compound, symmetry, method, bulk modulus [GPa]
CoAuCu, P3m1, MACE-MPA-0 (machine-learned potential), 144